LAK on r2SCAN geometries run on amorphous indium-zinc oxide (1:3 In:Zn), Zn atom (bonded to 4 O; 2.64 Å from the defect) at interstitial H (charge -1; as H on metal; nearest metals Zn at 1.6 Å, Zn at 1.7 Å, Zn at 2.6 Å, Zn at 2.6 Å and Zn at 2.8 Å) (remark: such values missed their lab check; a learned potential made the glass; usually not the lowest form at this charge; includes a lasting rearrangement of the glass) finished: nuclear quadrupole coupling constant C_Q of ⁶⁷Zn = 16.4 MHz
r2SCAN run on amorphous In-Ga-Zn-O (In:Ga:Zn = 1:1:2), Zn atom (bonded to 4 O at 1.92 to 2.10 Å), defect-free, quenched sample 5 (remark: such values missed their lab check; a learned potential made the glass) finished: nuclear quadrupole coupling constant C_Q of ⁶⁷Zn = 23.6 MHz, electric field gradient asymmetry parameter = 0.37
HSE06 on r2SCAN geometries run on amorphous-phase InGaZnO4, Zn atom (bonded to 4 O; 3.22 Å from the defect) at interstitial H (charge -1; as H on metal; nearest metals Zn at 1.6 Å, Ga at 1.7 Å, Zn at 3.0 Å, Zn at 3.2 Å and Ga at 3.3 Å) (remark: such values missed their lab check; a learned potential made the glass; usually not the lowest form at this charge) finished: nuclear quadrupole coupling constant C_Q of ⁶⁷Zn = 24.4 MHz
r2SCAN run on amorphous In-Ga-Zn-O (In:Ga:Zn = 1:1:4), Zn atom (bonded to 5 O at 1.94 to 2.46 Å), defect-free, quenched sample 4 (remark: such values missed their lab check; a learned potential made the glass) finished: nuclear quadrupole coupling constant C_Q of ⁶⁷Zn = -23.4 MHz, electric field gradient asymmetry parameter = 0.69
LAK on r2SCAN geometries run on amorphous In-Ga-Zn-O (In:Ga:Zn = 2:1:1), Zn atom (bonded to 3 O at 1.90 to 1.94 Å), defect-free, quenched sample 3 (remark: such values missed their lab check; a learned potential made the glass) finished: nuclear quadrupole coupling constant C_Q of ⁶⁷Zn = 54.6 MHz
LAK on r2SCAN geometries run on amorphous In-Ga-Zn-O (In:Ga:Zn = 5:1:6), Zn atom (bonded to 4 O; 3.64 Å from the defect) at interstitial H (charge -1; as H on metal; nearest metals Zn at 1.9 Å, In at 2.0 Å, In at 2.2 Å, Zn at 3.2 Å and Ga at 3.3 Å) (remark: such values missed their lab check; a learned potential made the glass; usually not the lowest form at this charge) finished: nuclear quadrupole coupling constant C_Q of ⁶⁷Zn = -24.8 MHz
r2SCAN run on amorphous In-Zn oxide (In:Zn = 1:5), Zn atom (bonded to 4 O; 3.90 Å from the defect) at an O vacancy holding two H (charge 0; as two H on metals; the missing O was bonded to 1 In and 3 Zn; nearest metals Zn at 2.0 Å, Zn at 2.1 Å, In at 2.4 Å, Zn at 2.6 Å and Zn at 2.6 Å) (remark: such values missed their lab check; a learned potential made the glass) finished: nuclear quadrupole coupling constant C_Q of ⁶⁷Zn = 18.7 MHz, electric field gradient asymmetry parameter = 0.83
r2SCAN run on amorphous In-Ga-Zn oxide (In:Ga:Zn = 3:1:1), Zn atom (bonded to 5 O; 2.21 Å from the defect) at an O vacancy (charge +2; the missing O was bonded to 2 In and 2 Zn; nearest metals Zn at 2.2 Å, In at 2.4 Å, In at 2.5 Å, Zn at 2.7 Å and Ga at 3.4 Å) (remark: such values missed their lab check; a learned potential made the glass) finished: nuclear quadrupole coupling constant C_Q of ⁶⁷Zn = 24.3 MHz, electric field gradient asymmetry parameter = 0.89
LAK on r2SCAN geometries run on amorphous In-Ga-Zn-O (In:Ga:Zn = 2:2:1), Zn atom (with a share of the trapped electrons; neighbours O at 1.95, 2.05 and 2.42 Å; nearest metal In at 2.73 Å; 3.73 Å from the defect) at interstitial H (charge -1; as a hydroxyl; nearest metals Ga at 2.3 Å, Ga at 2.8 Å, In at 2.9 Å, Zn at 2.9 Å and In at 3.3 Å) (remark: such values missed their lab check; a learned potential made the glass; metals trap two of the electrons, and in HSE06 such forms are almost never as stable as charge +1; includes a lasting rearrangement of the glass) finished: nuclear quadrupole coupling constant C_Q of ⁶⁷Zn = 28.3 MHz, electric field gradient asymmetry parameter = 0.70
r2SCAN run on amorphous In-Ga-Zn-O (In:Ga:Zn = 1:3:6), Zn atom (bonded to 4 O; 3.70 Å from the defect) at an O vacancy (charge +2; the missing O was bonded to 1 Ga and 2 Zn; nearest metals Zn at 1.9 Å, Ga at 2.4 Å, Zn at 2.5 Å, Ga at 2.8 Å and Zn at 3.6 Å) (remark: such values missed their lab check; a learned potential made the glass) finished: nuclear quadrupole coupling constant C_Q of ⁶⁷Zn = 32.7 MHz, electric field gradient asymmetry parameter = 0.64
r2SCAN with semicore states run on amorphous In-Ga-Zn-O (In:Ga:Zn = 5:1:3), Zn atom (bonded to 4 O at 1.96 to 2.07 Å), defect-free, quenched sample 3 (remark: such values missed their lab check; a learned potential made the glass) finished: nuclear quadrupole coupling constant C_Q of ⁶⁷Zn = 12.3 MHz
HSE06 on r2SCAN geometries run on amorphous gallium-zinc oxide (2:1 Ga:Zn), Zn atom (bonded to 4 O; 3.64 Å from the defect) at an O vacancy (charge +2; the missing O was bonded to 3 Ga; nearest metals Ga at 2.4 Å, Ga at 2.5 Å, Ga at 2.6 Å, Ga at 2.8 Å and Zn at 3.0 Å) (remark: such values missed their lab check; a learned potential made the glass; includes a lasting rearrangement of the glass) finished: nuclear quadrupole coupling constant C_Q of ⁶⁷Zn = 28.3 MHz